First-principles data

LaMg₉Pd₃ (space group No. 12) by r2SCAN meta-GGA → absorption cross section per particle volume (C_abs/V) for a small sphere immersed in water, 400 to 700 nm 26 μm²/μm³, absorption cross section per particle volume (C_abs/V) for a small sphere immersed in water, 700 to 1350 nm 3.6 μm²/μm³
ScMoN2 (space group R-3m) by r2SCAN meta-GGA → R at λ = 450 nm 46 %, R at λ = 550 nm 46 %, R at λ = 633 nm 53 %, R at λ = 650 nm 54 %